At the HSE06 on r2SCAN geometries level, an In atom (with a share of the trapped electrons; neighbours O at 2.08, 2.11 and 2.14 Å; nearest metal In at 2.76 Å; 1.56 Å from the defect) at an O vacancy with one H 3.6 Å away (charge -1; as H on metal; the missing O was bonded to 2 In and 1 Zn; the metals nearest to the vacant site are In at 1.6 Å, In at 2.1 Å, In at 2.2 Å, Zn at 2.6 Å and Zn at 3.1 Å) in amorphous phase of In-Ga-Zn-O with 3:1:1 cation stoichiometry (remark: such values missed their lab check, which had only other elements; a learned potential made the glass; it may ionize in a larger cell; metals trap two of the electrons, and in HSE06 such forms are almost never as stable as charge +1) shows a QCC C_Q for In-115 of 296 MHz and an EFG asymmetry parameter η of 0.76.